DFT results

Q: What does LAK give for BCaGeN (space group P4/nmm, no. 129)?
A: The calculated electronic band gap is 0.00 eV.